Computed values

formula & space group & case & functional & remark & near-Fermi-level density of states (DOS, window half-width ≈ 0.4 eV) [states/eV per atom] \\
\hline
TaWN2 & P3m1 & Se_N (next to 4 W), 6.25% Se-doped & hybrid DFT (HSE06) & doubtful: the cells may differ in a second way, such as a distortion that only some of them made, so their differences needn't come from the stated change & 0.280 \\